Calculated properties

1. Ni₂TaTe₂ [Pnma]: a learned potential, quasi-harmonic to first order, on a structure that the potential relaxed and DFT didn't axial thermal expansivity (1/c)(dc/dT) at 300 K from an ML potential 7.7 ppm/°C